Simulation summary

With PBEsol+SOC, we obtain for Li₂MoF₆ (lithium hexafluoromolybdate(IV)) (space group P312) (biaxially strained by -0.5% in the (0001) plane) a DOS near EF (about ±0.2 eV) of 0.830 states/eV per atom, a maximum atom-resolved spin moment of 1.673 μB and a magnitude of the largest atomic orbital magnetic moment of 0.257 μB. With LDA, we obtain for LaZnGa (space group Imm2) a DOS near EF (about ±0.2 eV) of 0.590 states/eV per atom. With v2-sregTM, we obtain for MnFePtNi₅ (space group Amm2) a DOS near EF (about ±0.2 eV) of 0.574 states/eV per atom, a spin polarization near the Fermi level of -41.79 % and a maximum atom-resolved spin moment of 3.497 μB. With MS-PBEl, we obtain for Ti₆RuRh (space group I4/mmm) (constrained to the Zr₆RuRh lattice) a DOS near EF (about ±0.2 eV) of 1.476 states/eV per atom. Calculations on TiNbSb (space group I4/mmm) with HSEsol+SOC yield a DOS near EF (about ±0.2 eV) of 0.499 states/eV per atom and a relative total energy (I4mm phase taken as zero) of -54.22 meV atom⁻¹. Calculations on HoInSe2 (space group R-3m) with r2SCAN yield a DOS near EF (about ±0.2 eV) of 0.617 states/eV per atom, an average electron speed at the Fermi level of 0.567 10⁵ m/s, a spin polarization near the Fermi level of -94.72 % and a maximum atom-resolved spin moment of 3.815 μB. Calculations on Mn₆Bi₂P (space group P6̄2m) (nonmagnetic calculation) with r2SCAN-L yield a DOS near EF (about ±0.2 eV) of 2.368 states/eV per atom. With HISS, we obtain for tetragonal SrCuO₂ (+1.5% [001] uniaxial strain) a DOS near EF (about ±0.2 eV) of 0.134 states/eV per atom, a strain energy Es of 1.650 meV atom⁻¹ and a σ (uniaxial, tension positive) of 2.646 GPa.